Computed values

HSE06+D3 gives monoclinic C$_{4}$H$_{3}$OsO$_{4}$P in Cc (in the C$_{4}$H$_{3}$FeO$_{4}$P lattice) a conduction-band effective mass of 2.77 m_0.